Calculated properties

compound; symmetry; case; functional; remark; result
the gas-phase dissociative ionization e⁻ + InMe2(NC4H8) → InMe2 + NC4H8⁺ (rearranged) + 2 e⁻; -; ligand: pyrrolidino; PBE0-D3(BJ)//ωB97X-D3(BJ); not checked against measurements; thermochemical threshold energy at 0 K 7.78 eV
ruthenium–antimony neutral-atom pair in isolation; -; lowest potential curve found, separated-atom asymptote set to zero; scalar-relativistic CCSD(T); not checked against measurements; "interaction energy (1 Å apart) 254.3 eV; interaction energy (1.1 Å apart) 166.5 eV; interaction energy (1.2 Å apart) 109.2 eV; interaction energy (1.3 Å apart) 70.95 eV; interaction energy (1.4 Å apart) 45.08 eV; interaction energy (1.5 Å apart) 28.34 eV"
atomic C adsorbed on Rh(111) precovered with 4.0 C per nm²; -; 1.01 nm² cell; r2SCAN+rVV10//rev-vdW-DF2; "the same calculation in rev-vdW-DF2 missed its lab check on clean surfaces; the slab's lower magnetic state isn't used"; "formation energy (against CH4(g) and H2(g)) 2.12 eV; change in adsorption energy from the clean surface (positive if weaker) 0.72 eV"
NbBe3; R-3m; relaxed using the r2SCAN functional; HSE06; -; "ballistic conductance per area (across the (0001) plane) 0.326 ×10¹⁵ S/m²; ballistic conductance per area (across the (10-10) plane) 0.402 ×10¹⁵ S/m²; ballistic conductance per area (across the (11-20) plane) 0.397 ×10¹⁵ S/m²; ballistic conductance per area (across the (10-11) plane) 0.399 ×10¹⁵ S/m²"
amorphous In-Ga-Zn-O (In:Ga:Zn = 1:4:1); -; "Ga atom (bonded to 4 O; 3.40 Å from the defect) at an O vacancy (charge 0; the missing O was bonded to 1 In and 2 Ga; nearest metals In at 1.1 Å, Ga at 1.5 Å, Ga at 3.2 Å, Ga at 3.3 Å and Ga at 3.4 Å)"; r2SCAN; "not checked against measurements; a learned potential made the glass; includes a lasting rearrangement of the glass; with the core hole its sign may differ"; "initial-state Ga 1s binding-energy shift (relative to its element's mean in the defect-free film) -0.15 eV; initial-state Ga 1s binding-energy shift (relative to the same atom without the defect) -0.17 eV"
H-covered Si(001)-2×1, with one Ga atom as the first atom's partner in its dimer; -; reaction H* + H* → H2(g) (recombinative desorption) at neighbouring atoms of two dimers in one row (Si-H and Si-H), no H on Ga, 2.36 nm² cell; transition-state theory on r2SCAN+rVV10; this method missed its lab check on barriers; "log10 of the rate constant of crossing the barrier in s⁻¹ (400 °C) -2.7; log10 of the rate constant of crossing the barrier in s⁻¹ (600 °C) 1.2; log10 of the rate constant of crossing the barrier in s⁻¹ (800 °C) 3.7; log10 of the rate constant of crossing the barrier in s⁻¹ (1000 °C) 5.4"
organosilicate glass (SiCOH) with two methyl groups to three Si (modelled as Si27C18O45H54); -; reaction Si-O + H2 → Si-H + H-O of one molecule with one Si-O bond, at one 1.64 Å bond picked as typical, with the attacked Si bonded to 3 O and 1 C, and the leaving O to 2 Si at an angle of 138° to the bond, with the molecule beside it, before it reacts; r2SCAN+rVV10; the glass is a bond-switching model; "distance from the attacked Si to the leaving O 1.64 Å; distance from the attacked Si to the molecule's attacking H 3.72 Å; distance from the molecule's attacking H to the transferred H 0.74 Å; distance from the leaving O to the transferred H 3.22 Å"
amorphous In-Ga-Zn-O (In:Ga:Zn = 2:1:2); -; "O atom (bonded to 1 In, 1 Ga and 2 Zn; 3.45 Å from the defect) at interstitial H (charge -1; as a hydroxyl; nearest metals Ga at 2.5 Å, Ga at 2.6 Å, Zn at 2.7 Å, Zn at 2.7 Å and Zn at 3.0 Å)"; r2SCAN; "such values missed their lab check; a learned potential made the glass; it may ionize in a larger cell; metals trap two of the electrons, and in HSE06 such forms are almost never as stable as charge +1; includes a lasting rearrangement of the glass"; "quadrupole coupling C_Q of ¹⁷O -1.51 MHz; field-gradient asymmetry η 0.71"
magnesium–aluminum neutral-atom pair in isolation; -; lowest potential curve found, separated-atom asymptote set to zero; scalar-relativistic r2SCAN; not checked against measurements; "interaction energy (1.4 Å apart) 12.17 eV; interaction energy (1.5 Å apart) 9.150 eV; interaction energy (1.6 Å apart) 6.811 eV; interaction energy (1.8 Å apart) 3.574 eV; interaction energy (2 Å apart) 1.719 eV; interaction energy (2.2 Å apart) 0.527 eV"
abstraction Zn(CH3)2(g) + CH3(g) → Zn(CH2)(CH3)(g) + CH4(g); -; -; CCSD(T)//ωB97X-D3(BJ); "the same calculation in ωB97M-V missed its lab check on activation energies; its basis overbinds saddles with such heavy atoms, so the barrier is probably too low"; activation enthalpy at 298 K (from separated reactants, doublet path) 52.4 kJ/mol
amorphous Al2O3 with 7.2 OH per nm²; -; "reaction C6H6O3P* + H* → PhPO3H2 at a full inhibitor layer of phenylphosphonic acid (bound by PhPO3H2 + OH* → PC6H6O3* + H2O; 3.6 per nm²), 1.11 nm² cell"; transition-state theory on r2SCAN+rVV10; "this method missed its lab check on layers' densities and losses; one patch of a glass that a learned potential made; the saddle may be that of another motion; the slab has a lower form; with estimated vibrations"; "log10 of the prefactor of the forward reaction in s⁻¹ (250 °C) 13.2; log10 of the rate constant of the forward reaction in s⁻¹ (250 °C) -1.9"
Ge (Fd-3m) with In on 1.56% of the Ge sites (6.8×10²⁰ cm⁻³); -; periodic array of neutral dopants, at the undoped r2SCAN lattice, no spin-orbit coupling, conduction band edge taken at L; TASK on r2SCAN geometries; not checked against measurements; "Fermi level below the valence band edge (undoped host with as many holes in rigid bands) 0.361 eV; density of states at the Fermi level (undoped host with as many holes in rigid bands) 3.1e+21 per eV per cm³"
α-cristobalite SiO2(101) with 4.9 single silanols per nm²; -; band of the scissor of SiH2 bonded to two O (one mode per cell) at the reacting site after the step O-SiH2I* + H2O → O-SiH2(OH)* + HI (earlier: SiH2I2 binds at O-H and loses I as HI), 1.6 nm² cell; PBEsol; "not checked against measurements; the product may have lower forms; rough, from few k-points"; infrared intensity (per cell, summed over both in-plane directions) 16 km/mol
gaseous GeF2(OH); -; name: difluoro(hydroxo)germanium; r2SCAN-D4//ωB97X-D3(BJ); not checked against measurements; "vertical ionization energy 10.48 eV; adiabatic ionization energy 9.32 eV; vertical electron affinity 2.27 eV; adiabatic electron affinity 3.17 eV; anion vertical detachment energy 3.88 eV"
gas-phase reaction CH3C(CH2)OH → CH2C(CH2)OH + H; -; -; a collision-limit estimate on PBE0-D3(BJ) with Lindemann falloff; not checked against measurements; log10 of an upper bound on the rate constant in s⁻¹ (300 °C, in 100 Pa of N2) -16.1
gas-phase reaction GaHCl2 → GaHCl + Cl; -; -; ωB97M(2)//PBE0-D3(BJ); not checked against measurements; bond dissociation enthalpy at 298 K 424.3 kJ/mol
amorphous In-Ga-Zn-O (In:Ga:Zn = 2:1:1); -; O atom (bonded to 1 In and 2 Ga at 1.83 to 2.12 Å), pristine, quenched model 4; r2SCAN; "such values missed their lab check; a learned potential made the glass"; "quadrupole coupling C_Q of ¹⁷O 3.95 MHz; field-gradient asymmetry η 0.65"
Mo; Im-3m; exchange of a solute V atom with a neighboring Mo vacancy, 2.73 Å hop along (0.5, 0.5, 0.5) in fractional coordinates; r2SCAN; not checked against measurements; energy barrier 1.38 eV
gas-phase reaction InEt2(hmds) + HF → InEtF(hmds) + C2H6; -; hmds: bis(trimethylsilyl)amido; PBE0-D3(BJ); not checked against measurements; "reaction enthalpy at 298 K -100.0 kJ/mol; reaction entropy at 298 K and 1 bar 11 J/(mol K)"
argon–xenon neutral-atom pair in isolation; -; lowest-energy electronic state found; scalar-relativistic r2SCAN; -; "highest occupied orbital energy (0.25 Å apart) -3.50 eV; highest occupied orbital energy (0.3 Å apart) -3.90 eV; highest occupied orbital energy (0.35 Å apart) -3.96 eV; highest occupied orbital energy (0.4 Å apart) -4.13 eV; highest occupied orbital energy (0.45 Å apart) -4.03 eV; highest occupied orbital energy (0.5 Å apart) -3.68 eV"
loss of one H atom from adsorbed SiHBr2 to the surface, forming SiBr2* and H*, on Si-terminated TiSi2 (C54) (111); -; -; rev-vdW-DF2; -; "Si-H distance in the transition state (breaking bond) 2.33 Å; magnitude of the transition state's imaginary frequency (rigid slab) 36 cm-1; net Bader charge on the adsorbate in the transition state -0.81 e; zero-point correction to the forward barrier -0.05 eV"
amorphous InGaZnO4 (cooled at 270 K/ps); -; O atom (bonded to 1 In, 1 Ga and 2 Zn at 1.86 to 2.31 Å), defect-free, quenched sample 8; r2SCAN with semicore states; "such values missed their lab check; a learned potential made the glass"; quadrupole coupling C_Q of ¹⁷O -3.14 MHz
the gas-phase dissociative ionization e⁻ + W(tBu)F5 → W(tBu)F4 + F⁺ + 2 e⁻; -; -; ωB97M-V//ωB97X-D3(BJ); not checked against measurements; thermochemical threshold energy at 0 K 21.58 eV
dissociation of CF2ClI into CF2I and Cl in the gas phase; -; -; ωB97M-V//ωB97X-D3(BJ); not checked against measurements; bond dissociation energy at 0 K 3.43 eV